Simulation summary

| compound | symmetry | method | remark | maximum zone-center phonon frequency (no LO-TO splitting) [cm⁻¹] |
|---|---|---|---|---|
| Cs$_3$SbS$_3$ | R3m | r2SCAN meta-GGA | without LO-TO splitting | 337 |